At the r2SCAN level, monoclinic NaTbO2 in C2, No. 5 shows a density ρ of 6.55 g cm⁻³. At the r2SCAN level, tetragonal URu2Pt in P4/mmm, No. 123 shows a density ρ of 16.41 g cm⁻³, an E_compound − E_competing phases of -33 meV atom⁻¹, an E_coh of 6.49 eV atom⁻¹ and a DOS at EF of 0.65 per eV per atom. At the r2SCAN level, tetragonal KSr2ClF4 in P4mm, No. 99 shows a density ρ of 3.35 g cm⁻³. According to PBE, Os3Ga2B2 in Cmmm has a density ρ of 14.39 g cm⁻³, an E_compound − E_competing phases of 379 meV atom⁻¹, an E_coh of 5.99 eV atom⁻¹ and a DOS at EF of 0.48 per eV per atom. At the PBE level, cubic U4Tc7Ge6 in Im-3m, No. 229 shows a density ρ of 11.90 g cm⁻³, an E_compound − E_competing phases of -178 meV atom⁻¹, an E_coh of 6.07 eV atom⁻¹ and a DOS at EF of 0.94 per eV per atom. According to r2SCAN, triclinic OsSi4As3P in P1, No. 1 has a density ρ of 5.62 g cm⁻³ and an E_coh of 4.54 eV atom⁻¹. At the PBEsol level, tetragonal Cs2AgI7 in I4/mmm, No. 139 shows a density ρ of 4.75 g cm⁻³. According to r2SCAN, monoclinic RbPb3O6 in Cm, No. 8 (nonmagnetic calculation) has a density ρ of 6.37 g cm⁻³, an E_coh of 3.70 eV atom⁻¹ and a DOS at EF of 0.12 per eV per atom. According to r2SCAN+U, tetragonal chromium tantalate in I41md, No. 109 has a density ρ of 7.54 g cm⁻³ and an E_compound − E_competing phases of -21 meV atom⁻¹. According to r2SCAN+rVV10, ZrOF2 in P4/mmm has a density ρ of 3.48 g cm⁻³, an E_compound − E_competing phases of 195 meV atom⁻¹ and an E_coh of 6.44 eV atom⁻¹. Measurements on Cu2GeSe3 (Imm2) find a density of 5.65 g/cm³. According to r2SCAN, orthorhombic Cu2GeSe3 in Imm2 has a density ρ of 5.60 g cm⁻³, an E_compound − E_competing phases of 12 meV atom⁻¹, an E_coh of 3.50 eV atom⁻¹ and a DOS at EF of 0.12 per eV per atom. At the r2SCAN level, tetragonal Sc4UN5 in I4/mmm, No. 139 shows a density ρ of 6.68 g cm⁻³, an E_compound − E_competing phases of 51 meV atom⁻¹, an E_coh of 6.55 eV atom⁻¹ and a DOS at EF of 0.27 per eV per atom.